Simulation summary

With r2SCAN+rVV10, we obtain for the reaction Si-N + H2O → Si-OH + H-N of one molecule with one Si-N bond in amorphous SiCN:H with a hydrogen content of 39 at.% (simulation cell Si36N22C28H54) (at one 1.77 Å bond picked for a low transition state, with the attacked Si bonded to 2 N and 2 C, and the leaving N to 1 H and 2 Si at angles of 116° and 118° to the bond, with the molecule beside it, before it reacts) (remark: the glass is a bond-switching model) a distance between the attacked Si and the leaving N of 1.78 Å, a d(Si–O) between the attacked atom and the O from the molecule of 4.12 Å, an O(molecule)–H(transferred) distance of 0.97 Å and a N(leaving)–H(transferred) distance of 3.30 Å.
With r2SCAN+rVV10, we obtain for the reaction Si-N + H2S → Si-SH + H-N of one molecule with one Si-N bond in Si44N62H26 model of a-SiN:H with 20% hydrogen content (at one 1.79 Å bond picked for a low transition state, with the attacked Si bonded to 1 H and 3 N, and the leaving N to 1 H and 2 Si at angles of 119° and 126° to the bond, in the product) (remark: the glass is a bond-switching model) a distance between the attacked Si and the leaving N of 2.77 Å, a d(Si–S) between the attacked atom and the S from the molecule of 2.17 Å, a S(molecule)–H(transferred) distance of 2.42 Å and a N(leaving)–H(transferred) distance of 1.02 Å.